We ran r2SCAN+D3(BJ) on an In-for-Cd substitution in monoclinic Ag₂CdSe₄Sn (space group Pm) (1 out of 4) (remark: doubtful: it includes the strain energy of another functional's geometry) and found that its substitutional energy is -0.44 eV. We ran r²SCAN on a P-for-As substitution in monoclinic AsCaFMgO₄ (space group C2/c) (1 out of 4) and found that its substitutional energy is -3.94 eV. We ran HSE on Cd substituting for In (next to 4 As) in In2Ga5P2As5 (space group P1) (1 in 4) (remark: doubtful: it includes the strain energy of another functional's geometry) and found that its substitutional energy is 1.05 eV. We ran r²SCAN on a Lu-for-Nb substitution (next to 5 Au and 9 Nb) in tetragonal Au₂Nb₃ (space group I4/mmm) (1 out of 15) and found that its substitutional energy is -0.31 eV. We ran HSE on a Fe-for-Si substitution in orthorhombic N₂SiZn (1 out of 8) and found that its substitutional energy is 4.97 eV. When Ag substituting for In in Mg7In (space group C2/m) (1 in 4) is calculated with r2SCAN+SOC (remark: doubtful: it includes the strain energy of another functional's geometry), the substitutional energy is 0.24 eV. We ran HSE on a Bi-for-Te substitution (site 1 of 5) in orthorhombic HgPb₇Te₈ (space group Pmmm) (1 out of 16) (remark: doubtful: it includes the strain energy of another functional's geometry) and found that its substitutional energy is 1.73 eV. When a Hf-for-Ta substitution in orthorhombic Si₆TaTi₂ (space group C222) (1 out of 4) is calculated with N12, the substitutional energy is 0.26 eV.